Formula, Symmetry, Case, Theory, Result
ScPt3Al2 (10-10) surface, P63/mmc, 7.4 Å thick layer, PET-MAD-S 1.6 (machine-learned potential), specific surface energy 2.00 J/m²
Ti2V2C3N, R-3m, "neutral native nitrogen interstitial, 32 atoms/cell", PBEsol, D(E) averaged from about 0.4 eV below to about 0.4 eV above E_F 0.385 states/eV per atom